compound, space group, case, functional, "CBM spin splitting (G0W0+SOC, HSE06 starting point) [eV]", HSE06+G0W0+SOC energy of the lowest empty d level relative to the conduction band minimum [eV]
Li4NbO5, "P-1, triclinic", start: HSE06, spin-polarised G0W0 from HSE06 (with r2SCAN+U's spin-orbit coupling added), 3.66, 3.66